Computed values

Q: What does r²SCAN+rVV10 give for wurtzite-structure GaN with 8.33% of its cation sites occupied by Gd ((0001) layer biaxially strained by +2%, one Ga44Gd4N48 quasirandom cell, no configurational averaging) (remark: not checked against measurements)?
A: The lattice constant a is 3.300 Å and the lattice constant c is 5.154 Å.